First-principles data

When Pd at a substitutional site in C (Fd-3m) (energetically preferred configuration in each charge state) is calculated with HSE06 hybrid DFT (remark: the spin is unsure), the transition level above the valence band top at a hydrostatic volume change of -1.5% (0/-1) is 3.513 eV, the transition level above the valence band top at a hydrostatic volume change of +1.5% (0/-1) is 3.451 eV, the transition level above the valence band top at -2% biaxial strain in the (001) plane in the most favourable orientation (0/-1) is 3.474 eV, the transition level above the valence band top at +2% biaxial strain in the (001) plane in the most favourable orientation (0/-1) is 3.267 eV, the transition level above the valence band top at -1% strain under uniaxial stress along [110] in the most favourable orientation (0/-1) is 3.515 eV and the transition level above the valence band top at +1% strain under uniaxial stress along [110] in the most favourable orientation (0/-1) is 3.451 eV.
When a Ba–Ta defect pair (Ba_Hf–Ta_Hf) in monoclinic HfO₂ (P2₁/c) (net magnetization 0 μB (q = -1), 1 μB (q = -2)) is calculated with r2SCAN + one-dimensional multiphonon theory with HSE06 coupling (remark: such values missed their lab check badly, and real capture can be far faster), the direct multiphonon capture cross-section at 300 K (electron capture at charge -1) is 3.9e-17 cm².